Computed values

[HSE06] Zn2RbCs3F9 (P-3m1, #164): computed band gap = 0.00 eV
[r2SCAN] Sr2SnO(PO4)2 (C2/c): electrons per atom (filled shells, Sn 5s) = 0.7, band centre from the valence band top (filled shells, Sn 5s) = -7.19 eV, electrons per atom (filled shells, Sn 5p) = 0.9, band centre from the valence band top (filled shells, Sn 5p) = -4.75 eV, electrons per atom (filled shells, P 3p) = 1.1, band centre from the valence band top (filled shells, P 3p) = -4.77 eV
[r²SCAN+rVV10] SnAg2BaTeS3 (P1, #1): band centre from the valence band top (filled shells, S 3p) = -3.47 eV
[r²SCAN+rVV10] Ca2Cs3H7 (Cmmm, #65): nearest neighbours (Ca–H) = 2.24 Å, nearest neighbours (Cs–H) = 3.18 Å
[r2SCAN] Sn (P63/mmc): plasma frequency = 9.93 eV, rms Fermi velocity = 14.1 ×10⁵ m/s, resistivity times mean free path = 7.27 ×10⁻¹⁶ Ω m², lowest plasma frequency = 9.87 eV, highest plasma frequency = 10.06 eV, resistivity times mean free path along best axis = 7.26 ×10⁻¹⁶ Ω m²
[r2SCAN] Co2Yb2SiC (Immm, #71): field gradient Vzz (C) = -3.43 ×10²¹ V/m², field gradient's asymmetry (C) = 0.09
[r²SCAN+U] Zn3CuRb4F12 (I4/mmm, #139): field gradient Vzz (Rb) = 0.49 ×10²¹ V/m², field gradient's asymmetry (Rb) = 0.59, quadrupole coupling size (Rb) = 1.58 MHz, highest NQR line (Rb) = 0.835 MHz, field gradient Vzz (Cu) = 29.0 ×10²¹ V/m², field gradient's asymmetry (Cu) = 0.00
[r²SCAN+rVV10] PuHI2 (R3m, #160): band centre from the valence band top (filled shells, I 5p) = -2.65 eV
[r2SCAN] PdHoAs (Pnma, #62): energy of formation = -1.32 eV per atom
[r2SCAN] La2Co2Ga2N (C2/m): largest spin moment within a sphere = 1.26 μB
[r²SCAN+rVV10] RhGaSe3 (P2_1/m, #11): electron mass (at 25° from [101]) = 0.58 m_e, electron mass (along [10−1]) = 0.94 m_e, electron mass (along b) = 1.0 m_e
[r²SCAN+rVV10] Cd(BF4)Br (C2/m): electron mass (at 10° from the normal to the ab plane) = 0.48 m_e, electron mass (at 10° from a) = 0.58 m_e, electron mass (along b) = 0.71 m_e